1. tetragonal Ti₅Ir₄Al in P4/mmm: HSE06 hybrid DFT formation energy -0.8 eV atom⁻¹
2. tetragonal Zr₈C₄N in P4̄m2: r2SCAN meta-GGA formation energy -1.0 eV atom⁻¹